First-principles data

Within r²SCAN, TiNbMo [Imma] is found to have a λ of 0.417 and an electron mean free path at 300 K of 4.513 nm.
HfNH [F-43m] was studied in r²SCAN, where its enthalpy of formation equals -1.40 eV per atom.
Within r²SCAN, Au2HPS4 [#1] (+3% biaxial strain in the (001) plane) is found to have a lowest zone-center optical phonon frequency (negative if imaginary) of 43.41 cm-1, an average high-frequency dielectric constant of 4.561 and a directionally averaged long-wavelength refractive index of 2.136.
ordered HgSi0.5Ge0.5P0.5As1.5 [#1] was studied in GGA-PBEsol, where its bulk modulus B_0 equals 67 GPa.
Within GGA-PBEsol, Al6Ba2CuPd [#166] is found to have a c33 of 113.2 GPa, a c44 of 34.73 GPa, a ν_VRH of 0.245, a longitudinal wave speed c_L in a polycrystal of 5.077 km/s, a polycrystalline transverse sound velocity of 2.949 km/s and a Debye temperature derived from elastic moduli of 346.6 K.
InLaSe2 [#4] was studied in r²SCAN, where its enthalpy of formation equals -1.56 eV per atom.
Within r²SCAN, Ni2Si2Sr [#139] is found to have a cell parameter a of 4.049 Å, a length of lattice vector c of 10.21 Å, a ρ_calc of 5.180 g/cc, a mean NN distance of 2.478 Å, a shortest center-to-vertex distance in the Si coordination polyhedron of 2.292 Å and a maximum distance from Si to its first-shell neighbors of 2.292 Å.
Within AM05, ZrTi3Zn2N2 [Pm] (remark: doubtful: it includes the strain energy of another functional's geometry) is found to have a mixing energy relative to Ti2ZnN and Zr2ZnN in the R-3m structure of 18.35 meV atom⁻¹.